DFT results

Formula & Space group & Method & Result & experiment \\
\hline
trigonal V$_{2}$W & P$\bar{3}$m1 & SevenNet-l3i5 (machine-learned potential) & VRH shear modulus G 35.15 GPa; polycrystalline Young's modulus (Hill) 99.77 GPa; stiffness matrix element C11 245.4 GPa; stiffness matrix element C12 184.1 GPa; stiffness matrix element C13 170.8 GPa; stiffness matrix element C33 318.6 GPa & - \\
zinc-blende ZnS & F-43m & PBEsol & VRH shear modulus G 34.33 GPa; polycrystalline Young's modulus (Hill) 89.89 GPa; stiffness matrix element C11 106.0 GPa; stiffness matrix element C12 64.81 GPa; stiffness matrix element C44 48.37 GPa; polycrystalline Poisson's ratio ν (Hill average) 0.309 & shear modulus = 33 GPa (cubic, polycrystal, 293 K, isotropic average from single-crystal data), Young's modulus = 74 GPa (polycrystal, CVD, treated at high temperature and pressure), C11 = 101 GPa (zincblende), C12 = 62.7 GPa (zinc blende), C44 = 45.1 GPa (cubic, single crystal, 298 K, adiabatic), Poisson's ratio = 0.28 (Cleartran grade) \\